Calculated properties

At the r2SCAN level, Sc2Ni2Sn in P4/mbm shows a thermal expansion coefficient along the a axis at 300 K of 9.1 ppm/K, an αb (300 K) of 9.1 ppm/K and a lattice thermal expansion coefficient (1/c)(dc/dT) at 300 K of 20.0 ppm/K.
According to r2SCAN+U with spin–orbit coupling, p-type conduction in Ba2NiO6Pt in P-3m1 (remark: The undoped crystal's own electrons and holes change the coefficient by 10 μV/K or more up to 10¹⁹ per cm³ at 900 K, and the second set's often at heavier doping and lower temperature too. Those values, of which some even have their sign reversed, hang on the gap, and on giving electrons and holes the same relaxation time. HSE06 gives these bands a gap of 2.47 eV; The holes are so heavy that they may hop rather than move in bands, which the calculation assumes) has a thermoelectric power (TEP) at 600 K with doping of 1e+18 per cubic centimetre of 817 uV/K, a thermoelectric power (TEP) at 600 K with doping of 1e+19 per cubic centimetre of 620 uV/K, a thermoelectric power (TEP) at 600 K with doping of 1e+20 per cubic centimetre of 421 uV/K and a thermoelectric power (TEP) at 600 K with doping of 1e+21 per cubic centimetre of 222 uV/K.
At the r2SCAN level, CdZn3O4 in P3m1 shows an rms vibrational amplitude of cadmium along a single axis at T = 0 K of 0.044 Å, an rms vibrational amplitude of zinc along a single axis at T = 0 K of 0.044 Å and an rms vibrational amplitude of oxygen along a single axis at T = 0 K of 0.056 Å.
According to r2SCAN, ordered Mg0.75Cd0.25O in Pmn21 (remark: signs depend on the cell's orientation) has a piezoelectric tensor component e15 of 0.42 C/m2, a piezoelectric tensor component e24 of 0.43 C/m2, a piezoelectric tensor component e31 of 0.65 C/m2, a piezoelectric tensor component e32 of 0.67 C/m2 and a piezoelectric tensor component e33 of -1.52 C/m2.
According to r2SCAN, triclinic dicalcium phosphate in P1 has a highest longitudinal piezoelectric constant e of 0.37 C/m2, a maximum longitudinal piezoelectric coefficient d33* of 2.8 pC/N, a maximum shear piezoelectric charge constant of 4.8 pC/N, an absolute value of the hydrostatic piezoelectric charge coefficient of 2.1 pC/N, a maximum longitudinal g coefficient of 37.6 mV m/N and a largest squared electromechanical coupling coefficient for thickness vibration of 1.2 %.
At the r2SCAN with spin–orbit coupling level, p-type conduction in Bi2OS2 in Cmc21 (remark: The undoped crystal's own electrons and holes change the coefficient by 10 μV/K or more up to 10¹⁸ per cm³ at 900 K, and the second set's often at heavier doping and lower temperature too. Those values hang on the gap, and on giving electrons and holes the same relaxation time. r2SCAN usually makes a gap too narrow. HSE06 gives these bands a gap of 1.29 eV) shows a thermoelectric power (TEP) at 300 K with doping of 1e+18 per cubic centimetre of 500 uV/K, a thermoelectric power (TEP) at 300 K with doping of 1e+19 per cubic centimetre of 304 uV/K, a thermoelectric power (TEP) at 300 K with doping of 1e+20 per cubic centimetre of 129 uV/K and a thermoelectric power (TEP) at 300 K with doping of 1e+21 per cubic centimetre of 38 uV/K.
At the r2SCAN and r2SCAN+rVV10 level, SSb2Se2 in R3m shows a highest infrared-active longitudinal optical mode frequency of 260 cm-1.
At the r2SCAN level, HoOF (holmium oxyfluoride) in R-3m (at 300 K) shows a 50% quantile of the κL-weighted phonon frequency distribution for a 100 nm grain size of 95 cm-1 and a 90% quantile of the κL-weighted phonon frequency distribution for a 100 nm grain size of 239 cm-1.
According to HSE06 with spin–orbit coupling, p-type conduction in C2H5KN3O3PS2 in P-1 (remark: The holes are so heavy that they may hop rather than move in bands, which the calculation assumes) has a thermoelectric power (TEP) at 300 K with doping of 1e+18 per cubic centimetre of 708 uV/K, a thermoelectric power (TEP) at 300 K with doping of 1e+19 per cubic centimetre of 510 uV/K, a thermoelectric power (TEP) at 300 K with doping of 1e+20 per cubic centimetre of 311 uV/K and a thermoelectric power (TEP) at 300 K with doping of 1e+21 per cubic centimetre of 110 uV/K.
At the r2SCAN+rVV10 level, Al(OH)2Br·2H2O in C2/c (remark: without LO-TO splitting) shows a highest Γ-point phonon frequency of 3741 cm-1.
According to r2SCAN with spin–orbit coupling, AsBa2BiZn in P21/m (remark: The undoped crystal's own electrons and holes change the coefficient by 10 μV/K or more up to 10¹⁸ per cm³ at 600 K and up to 10¹⁹ at 900 K, and the second set's often at heavier doping and lower temperature too. Those values hang on the gap, and on giving electrons and holes the same relaxation time. r2SCAN usually makes a gap too narrow. HSE06 gives these bands a gap of 0.57 eV) has an undoped electrical conductivity normalised by relaxation time τ (third principal axis, 300 K) of 0.00060 ×10¹⁸ per Ω m s, an undoped electrical conductivity normalised by relaxation time τ (third principal axis, 600 K) of 0.067 ×10¹⁸ per Ω m s and an undoped electrical conductivity normalised by relaxation time τ (third principal axis, 900 K) of 0.36 ×10¹⁸ per Ω m s.
According to r2SCAN with spin–orbit coupling, electron transport in BaBiIO2 in Cmcm has a thermoelectric power (TEP) at 900 K with doping of 1e+18 per cubic centimetre of -715 uV/K, a thermoelectric power (TEP) at 900 K with doping of 1e+19 per cubic centimetre of -517 uV/K, a thermoelectric power (TEP) at 900 K with doping of 1e+20 per cubic centimetre of -319 uV/K and a thermoelectric power (TEP) at 900 K with doping of 1e+21 per cubic centimetre of -128 uV/K.